Simulation summary

Q: What does PBEsol+D3(BJ) give for a nanosheet of Bi2SSe2 (parallel bilayer, Se-on-Se stacking)?
A: The conduction band minimum below the vacuum level is 4.87 eV.

Task: estimate the revPBE result for Ca4AsPO (space group I4mm) (superlattice period 1 + 1).
Answer: conduction-band effective mass 0.29 m₀

Task: estimate the DFT (LDA) result for ordered NbAs0.5P0.5 (space group Imm2).
Answer: density of states N(E) averaged over approximately E_F ± 0.4 eV 0.302 states/eV per atom

Q: What does PET-MAD-S 1.6+D3(BJ) (machine-learned potential) give for Sb4S2TeSeI4 (space group Pm) (superlattice period 2 + 2)?
A: The formation energy per atom is -0.48 eV atom⁻¹.

Q: What does hybrid DFT (HSE06) give for a nanosheet of MoSeTe (180°-twisted bilayer, Se-on-Mo stacking)?
A: The calculated bandgap energy is 1.16 eV.

Task: estimate the AM05 result for Pt2NiPdGe2Si2 (space group Pm) (1 + 1 superlattice).
Answer: calculated bandgap energy 0.00 eV

Q: What does TPSS give for Fe2MnCoB4 (space group Pm) (superlattice period 1 + 1) (remark: doubtful: it includes the strain energy of another functional's geometry)?
A: The formation energy per atom is -0.41 eV atom⁻¹.

Q: What does DFT-PBE give for ordered Cd0.25Mg0.25Zn0.5Se0.5S0.5 (space group Cmm2) (superlattice period 1 + 1)?
A: The V/N is 24.0 Å^3/atom.

Q: What does DFT-PBEsol give for Mg2LiAu (space group Fm-3m) (superlattice period 1 + 1)?
A: The V/N is 17.2 Å^3/atom.

Task: estimate the AM05 result for ordered LiTa0.5Nb0.5NCl (space group P-6m2) (superlattice period 1 + 1).
Answer: calculated bandgap energy 0.00 eV

Task: estimate the DFT (r2SCAN) result for ZrTiNbN3 (space group P3m1).
Answer: density of states N(E) averaged over approximately E_F ± 0.4 eV 0.390 states/eV per atom

Task: estimate the DFT-PBE result for Mn2NiCuSb2 (space group P-4m2) (remark: doubtful: it includes the strain energy of another functional's geometry).
Answer: formation energy per atom -0.05 eV atom⁻¹

Q: What does LDA+SOC give for a nanosheet of ZrS2 (bilayer, parallel stacking, S over Zr)?
A: The conduction band minimum below the vacuum level is 5.73 eV.

Task: estimate the revPBE result for chalcopyrite CdGeAs2 (space group I-42d) (remark: doubtful: it includes the strain energy of another functional's geometry).
Answer: formation energy per atom -0.09 eV atom⁻¹
As measured, it has a formation enthalpy of -64.8 kJ/mol.

Task: estimate the DFT (r2SCAN) result for TiSiGe2 (space group P-4m2) (1 + 1 superlattice).
Answer: density of states N(E) averaged over approximately E_F ± 0.4 eV 0.389 states/eV per atom

Q: What does DFT-PBE give for KLaHf2O6 (space group Pmm2) (remark: doubtful)?
A: The orientationally averaged effective hole mass (harmonic average) is 1.826 m₀.